First-principles data

Crystal & Space group & Case & Method & Result \\
\hline
Y0.5Dy1.5O3 & Ia-3 & substitutionally disordered alloy & r2SCAN & mean nearest-neighbor Y–O bond distance 2.28 Å; mean nearest-neighbor Dy–O bond distance 2.28 Å \\
AgGaTe0.5S1.5 & I-42d & random alloy & r²SCAN+rVV10 & mean nearest-neighbor Ag–Te bond distance 2.77 Å; mean nearest-neighbor Ag–S bond distance 2.56 Å; mean nearest-neighbor Ga–Te bond distance 2.58 Å; mean nearest-neighbor Ga–S bond distance 2.30 Å \\
Cd0.75Mg0.25SiAs2 & I-42d & substitutionally disordered alloy & r2SCAN & mean nearest-neighbor Cd–As bond distance 2.65 Å; mean nearest-neighbor Mg–As bond distance 2.61 Å \\
Ti0.75Mn0.25B2 & P6/mmm & substitutionally disordered alloy & r2SCAN & mean nearest-neighbor Ti–B bond distance 2.37 Å; mean nearest-neighbor Mn–B bond distance 2.36 Å \\
CaNiCoGe2 & I4/mmm & substitutionally disordered alloy & r2SCAN & mean nearest-neighbor Ni–Ge bond distance 2.35 Å; mean nearest-neighbor Co–Ge bond distance 2.33 Å \\
LaLu0.375Sc0.625O3 & Pnma & substitutionally disordered alloy & r2SCAN & mean nearest-neighbor Lu–O bond distance 2.19 Å; mean nearest-neighbor Sc–O bond distance 2.12 Å \\
Pb0.933Cr0.067Te & Fm-3m & substitutionally disordered alloy & r²SCAN+rVV10 & mean nearest-neighbor Pb–Te bond distance 3.24 Å; mean nearest-neighbor Cr–Te bond distance 2.99 Å \\
Zr0.75Sc0.25B12 & Fm-3m & random alloy & r2SCAN & mean nearest-neighbor Zr–B bond distance 2.75 Å; mean nearest-neighbor Sc–B bond distance 2.75 Å \\
Zn0.75Fe0.25V2O4 & I41/a & random alloy & r²SCAN+U & mean nearest-neighbor Zn–O bond distance 1.97 Å; mean nearest-neighbor Fe–O bond distance 2.00 Å \\
In0.622Al0.378As & F-43m & substitutionally disordered alloy & r²SCAN+rVV10 & mean nearest-neighbor In–As bond distance 2.62 Å; mean nearest-neighbor Al–As bond distance 2.47 Å \\
Nb3Te0.75Au0.25 & Pm-3n & random alloy & r2SCAN & mean nearest-neighbor Nb–Te bond distance 2.94 Å; mean nearest-neighbor Nb–Au bond distance 2.93 Å \\
Pt0.952Nb0.048Se2 & P-3m1 & random alloy & r²SCAN+rVV10 & mean nearest-neighbor Pt–Se bond distance 2.52 Å; mean nearest-neighbor Nb–Se bond distance 2.62 Å \\
La3Ir0.125Nb0.875O7 & Cmcm & random alloy & r2SCAN & mean nearest-neighbor Ir–O bond distance 1.98 Å; mean nearest-neighbor Nb–O bond distance 2.00 Å \\
Fe0.733Nb0.267B & Cmcm & substitutionally disordered alloy & r2SCAN & mean nearest-neighbor Fe–B bond distance 2.25 Å; mean nearest-neighbor Nb–B bond distance 2.32 Å \\
ZnS0.933O0.067 & P6_3mc & substitutionally disordered alloy & r2SCAN & mean nearest-neighbor Zn–S bond distance 2.33 Å; mean nearest-neighbor Zn–O bond distance 2.05 Å \\
Mg0.25Zn0.75WO4 & P2/c & substitutionally disordered alloy & r2SCAN & mean nearest-neighbor Mg–O bond distance 2.09 Å; mean nearest-neighbor Zn–O bond distance 2.10 Å \\
ZnGeAs1.786P0.214 & I-42d & substitutionally disordered alloy & r2SCAN & mean nearest-neighbor Zn–As bond distance 2.45 Å; mean nearest-neighbor Zn–P bond distance 2.37 Å; mean nearest-neighbor Ge–As bond distance 2.44 Å; mean nearest-neighbor Ge–P bond distance 2.36 Å \\
Cu0.875Ag0.125GaS2 & I-42d & random alloy & r2SCAN & mean nearest-neighbor Cu–S bond distance 2.30 Å; mean nearest-neighbor Ag–S bond distance 2.49 Å \\
GdAl0.875Ga0.125O3 & Pnma & substitutionally disordered alloy & r2SCAN & mean nearest-neighbor Al–O bond distance 1.91 Å; mean nearest-neighbor Ga–O bond distance 1.96 Å \\